Calculated properties

Crystal & Case & Method & Longitudinal interatomic force constant (Cartesian IFC) of the bond [eV/Å²] \\
\hline
adsorbate-free Mo(110) & band of the symmetric Mo-F stretch of F bonded to three Mo (one mode per cell) at the reacting site before the step F* + H* → HF (earlier: HF dissociates at a bond to H), cell area 1.1 nm² & r2SCAN+rVV10 & 5.8 \\